First-principles data

KLiPo (P4/nmm, #129) by r2SCAN+rVV10 → cell volume per atom 31.7 Å³ per atom
AuCsH2O2 (P1, #1) by r2SCAN meta-GGA → net magnetic moment μ 0.00 μB/atom
Lu3As2Te (P-3m1) by r2SCAN+rVV10 → formation energy per atom -1.65 eV atom⁻¹
BeSiN2 (P-4m2) by r2SCAN, averaged at 300 K → average hole effective mass 1.12 m₀